DFT results

The (101) surface of Ir3Si in I4/mcm (10.9 Å film) was studied in mBEEF, where its E_vac − E_F equals 5.3 eV. Within LDA, Li substituting for Au in MgAu2Sn in P4/mmm (1 in 16) (remark: doubtful: it includes the strain energy of another functional's geometry) is found to have a substitutional energy of -0.4 eV. Within PET-OMat-S (machine-learned potential), Cu₂CoVZr₂ in C2/m, monoclinic is found to have a G_VRH of 48.99 GPa, a polycrystalline Young's modulus (Hill) of 130.6 GPa, a highest Γ-point phonon frequency of the simulation cell of 293.1 cm^-1, a ΔH_mix relative to Zr₂VCo₃ (R-3m) and Zr₂VCu₃ (R-3m) of 24.04 meV per atom, a Poisson's ratio (Hill) of 0.333 and a polycrystalline longitudinal sound velocity of 5.045 km s⁻¹. Within rVV10, Ge₂PtS₂Te₂ in C2/m, monoclinic (remark: without LO-TO splitting) is found to have a highest optical phonon frequency at Γ of 312 cm^-1. Sn substituting for Al (next to 6 Al, 3 Hf and 3 Ti) in HfTi4Al2C3 in R3m (1 in 8) was studied in r²SCAN, where its electronic density of states near the Fermi level (within about 0.4 eV) equals 0.307 states/eV per atom. A neutral Pb-site vacancy (VPb) in PbYb in P4/mmm, tetragonal (Pb-rich limit, 32-atom supercell) was studied in SevenNet-l3i5 (machine-learned potential), where its E_form equals 1.3 eV. A neutral Mg-site vacancy (VMg) (next to 8 Au and 6 Mg) in GaAu₆Mg₅ in C2/m, monoclinic (24-site supercell) was studied in r²SCAN (remark: doubtful), where its electronic density of states near the Fermi level (within about 0.4 eV) equals 0.299 states/eV per atom. VMo₃S₂Se₆ in Pm, monoclinic was studied in LDA, where its V/N equals 19 Å3/atom. Ge₂SnClF₇ in Cm, monoclinic was studied in r2SCAN+rVV10, where its mean nearest-neighbour distance of F equals 1.961 Å and its mean nearest-neighbour distance of Cl equals 2.372 Å. Within GGA-PBEsol, the (010) surface of Pt₂MgSi₂ in C2/m, monoclinic (thickness t = 10.3 Å) is found to have an E_vac − E_F of 4.5 eV. Hg₃Zn₂Se₂Te₃ in Cm, monoclinic was studied in Stillinger-Weber (force field), where its transverse wave speed c_T in a polycrystalline solid equals 1.611 km s⁻¹ and its Debye temperature from elastic wave velocities equals 175.1 K. MoW₅ in C2/m, monoclinic was studied in r2SCAN+SOC, where its computed energy gap equals 0.0 eV. Within LDA, a neutral Sb-site vacancy (VSb) (6-fold site) in MnSb₄Se₇ in C2/m, monoclinic (pure-element reservoirs, 36-atom supercell) (remark: not the ground state; doubtful: it includes the strain energy of another functional's geometry) is found to have an E_form of 1.9 eV. Within r²SCAN, the (100) surface of Ir₂BaBAs in I4mm, tetragonal (thickness t = 6.0 Å) (remark: doubtful) is found to have an electronic density of states near the Fermi level (within about 0.2 eV) of 0.402 states/eV per atom. A Ni atom occupying an In lattice site (NiIn) in InTi₃S₆ in R-3, rhombohedral (1 of 4 replaced) was studied in r2SCAN+rVV10, where its substitutional energy equals 0.3 eV. Within GGA-PBEsol, the (010) surface of TiCs₂F₄Cl₂ in C2/m, monoclinic (thickness t = 3.4 Å) is found to have an EA of 3.4 eV. Ga₃Sr₄Ge in Pmm2, orthorhombic was studied in vdW-DF2, where its electronic density of states near the Fermi level (within about 0.4 eV) equals 0.750 states/eV per atom. Within HISS, Zn₅MnHf₆ in Immm, orthorhombic is found to have an electronic density of states near the Fermi level (within about 0.4 eV) of 0.310 states/eV per atom. Within r2SCAN+rVV10, Fe₂Nb₂Sc₂Si₃Ge in Cm, monoclinic is found to have a V/N of 15 Å3/atom. Rh₄Zr₃Mg in R-3m, rhombohedral was studied in r2SCAN+D3(BJ)-ATM, where its computed energy gap equals 0.0 eV. The (101) surface of Zn₂La₃ in I4/mmm, tetragonal (thickness t = 7.3 Å) was studied in HISS, where its electronic density of states near the Fermi level (within about 0.2 eV) equals 0.630 states/eV per atom. Within GGA-PBEsol, the (110) surface of Ag₄Pd₅Mg in P4/mmm, tetragonal (thickness t = 8.9 Å) is found to have an E_vac − E_F of 4.7 eV. Within HSE12s, the (100) surface of BaPdGe3 in I4mm (9.1 Å film) (remark: doubtful) is found to have an electronic density of states near the Fermi level (within about 0.2 eV) of 0.335 states/eV per atom. Within r²SCAN, the (100) surface of RuHf₂Si₂ in P4/mbm, tetragonal (thickness t = 18.8 Å) is found to have an electronic density of states near the Fermi level (within about 0.2 eV) of 0.456 states/eV per atom.